First-principles data

Cd3Hg2SeTe4 (space group #160), under biaxial strain of -2.4% in the (10-10) plane by Stillinger-Weber (force field) (remark: without LO-TO splitting) → highest phonon wavenumber at q = 0 (without LO–TO splitting) 240 cm^-1
Ag2HfLiNaS4 (space group #111), under biaxial strain of +2% in the (001) plane by r2SCAN meta-GGA → softest optical mode frequency at q = 0 (negative if unstable) 39.38 cm^-1, orientationally averaged electronic relative permittivity ε_r,∞ 4.019, n_avg (long-wavelength limit, mean over directions) 2.005, birefringence Δn (n_e − n_o) -0.182